Computed values

Crystal  Symmetry  Case  Theory  Result  measured
SrHPO$_{4}$  No. 1  -  r²SCAN+rVV10  volume 12.0 Å³ per atom  -
Mg$_{2}$GaB$_{2}$  No. 166  -  r2SCAN meta-GGA  bulk elastic modulus 95 GPa  -
Sc$_{3}$Mg$_{3}$NiSi$_{2}$  No. 189  -  r2SCAN meta-GGA  mass density 3.24 g/cm^3; E$_{compound}$ − E$_{competing}$ phases 41 meV/atom; cohesive energy 3.98 eV per atom; density of states at the Fermi level 0.26 per eV per atom  -
GdBiCr$_{2}$O$_{6}$  No. 26  -  r2SCAN meta-GGA  E$_{f}$ -2.50 eV per atom  -
ScBeSi  No. 109  -  r2SCAN meta-GGA  volume 15.1 Å³ per atom  -
MgPb  R-3m  -  r2SCAN meta-GGA  E$_{f}$ -0.08 eV per atom  -
CrSCl  No. 216  -  DFT (PBE)  E$_{f}$ -0.90 eV per atom  -
LuAlO$_{3}$  No. 161  -  HSE06 hybrid DFT  theoretical minimum direct band gap 7.01 eV  -
Fe$_{3}$CoP$_{4}$  No. 26  -  r2SCAN meta-GGA  mass density 6.45 g/cm^3; E$_{compound}$ − E$_{competing}$ phases 12 meV/atom; cohesive energy 4.48 eV per atom; density of states at the Fermi level 0.18 per eV per atom  -
Sc$_{3}$Rh$_{2}$PtSn$_{3}$  No. 189  -  r2SCAN meta-GGA  net magnetization 0.00 μ_B/atom  -
Mg(ClO$_{4}$)$_{2}$  No. 147  -  HSE06 hybrid DFT  theoretical band gap 8.05 eV  -
MnBe5  F-43m  -  r2SCAN meta-GGA  E$_{f}$ -0.07 eV per atom  -
RbLiBeCl$_{4}$  No. 23  -  DFT (PBE)  net magnetization 0.00 μ_B/atom  -
TiVN2  P63/mmc  -  r2SCAN meta-GGA  E$_{f}$ -1.52 eV per atom  -
UTa4C2N3  P63mc  -  r2SCAN meta-GGA  mass density 14.85 g/cm^3; cohesive energy 7.77 eV per atom; density of states at the Fermi level 0.154 per eV per atom  -
Cu2GaAlSe4  I-42m  -  r2SCAN meta-GGA  theoretical band gap 0.62 eV  CuAl0.5Ga0.5Se2 (alloy): band gap = 2.21 eV (single crystal, 10 K, from A exciton series, wavelength-modulated reflectivity)
Cs$_{4}$SnTe$_{2}$Se  No. 8  temperature: 300  r²SCAN+rVV10  κ$_{L}$ along c at 300 K (r2SCAN-BTE) 0.25 W m-1 K-1  -
ScNi$_{4}$Cd  No. 216  -  r2SCAN meta-GGA  mass density 8.23 g/cm^3; E$_{compound}$ − E$_{competing}$ phases -60 meV/atom; cohesive energy 4.30 eV per atom; density of states at the Fermi level 0.62 per eV per atom  -
Li2Mg3GeSi  R3m  -  HSE06 hybrid DFT  theoretical minimum direct band gap 1.13 eV; mass density 2.41 g/cm^3; E$_{compound}$ − E$_{competing}$ phases 6 meV/atom  -
B2 LuAg  -  element: H  r2SCAN meta-GGA  mean binding energy of hydrogen atoms occupying interstitial voids 0.22 eV per atom; volume expansion upon H insertion 17.7 %; number of H atoms inserted per formula unit 2; ΔE vs. competing phases (H-filled host) 305 meV/atom; volume increase per H atom 3.9 Å^3  -
CsAuCl$_{2}$  No. 66  -  HSE06 hybrid DFT  theoretical band gap 3.20 eV  -
VRe  Pm-3m  -  r2SCAN meta-GGA  net magnetization 0.00 μ_B/atom  -
NaLi(BF4)2  C2/m  -  r²SCAN0  theoretical minimum direct band gap 12.05 eV; mass density 2.55 g/cm^3; E$_{compound}$ − E$_{competing}$ phases 1 meV/atom  -
KCN  No. 59  -  r2SCAN meta-GGA  volume 22.6 Å³ per atom  -